First-principles data

| crystal | space group | method | remark | highest phonon wavenumber at q = 0 (without LO–TO splitting) [cm^-1] |
|---|---|---|---|---|
| Hf₃NbC₄ | No. 123 | DFT-PBEsol | without LO-TO splitting | 660 |
| BAl₄Sb₃As₂ | No. 160 | DFT-PBEsol | without LO-TO splitting | 588 |